First-principles data

| formula | symmetry | system | method | remark | result |
|---|---|---|---|---|---|
| TaW7 | No. 123 | - | SCAN+rVV10 | doubtful | DOS within ~0.2 eV of EF 0.342 states/eV per atom |
| LuCuIn3 | No. 107 | - | DFT-HSE06 | doubtful: it includes the strain energy of another functional's geometry | ΔEf -0.2 eV/atom |
| BaP3 | No. 12 | +2% biaxial strain in the (100) plane | DFT-r2SCAN | - | cell parameter a 11.60 angstrom; lattice parameter b 7.848 angstrom; c-axis lattice parameter 4.873 angstrom; density 3.745 g cm⁻³; mean NN distance 2.458 angstrom; minimum distance from P to its nearest neighbors 2.188 angstrom |
| ordered Mg0.5Zn0.5O | No. 115 | -1.5% biaxial strain in the (001) plane | DFT-PBEsol | - | elastic strain energy 1.914 meV per atom; mean in-plane normal stress in the tension-positive convention -1.566 GPa |
| ordered Zr0.5Ti0.5Te2 | No. 10 | - | DFT (LDA) | doubtful | DOS within ~0.2 eV of EF 0.346 states/eV per atom |
| ordered Mg0.8Zn0.2O | No. 166 | at 12 GPa | SCAN | - | calculated smallest valence-to-conduction band gap at the same k-point 4.630 eV |
| VWRhAu | No. 47 | - | MACE-MPA-0 (machine-learned potential) | - | modulus of rigidity (Hill average) 92.44 GPa; aggregate Young's modulus Y (VRH) 245.3 GPa; isotropic Poisson ratio (VRH) 0.327; longitudinal sound velocity vl (polycrystalline) 4.959 km s⁻¹; speed of sound (shear waves, polycrystal) 2.516 km s⁻¹; Debye temperature from elastic wave velocities 338.9 K |
| GdHBr2 | P63/mmc | - | LDA+U | - | direction-averaged hole mass mh (harmonic mean) 0.830 mₑ; maximum site-projected spin moment 6.884 μB |